DFT results

Mo2WNbS8 (Imm2, #44), -0.5% (010) biaxial strain by r2SCAN+D3(BJ) → longest distance from S to its first shell of neighbours 2.452 Å, strain normal to the (010) plane 0.152 %